Formula & Symmetry & Case & Method & Calculated smallest direct gap [eV] \\
\hline
CdAl2O4 & P21/m & +2% biaxial strain in the (001) plane & DD-r2SCANH & 5.531 \\